Task: estimate the PBE result for a hafnium atom occupying a tungsten lattice site (HfW) in WGeSi (I4mm) (1/9 substitution).
Answer: DOS within ~0.4 eV of EF 0.242 states/eV per atom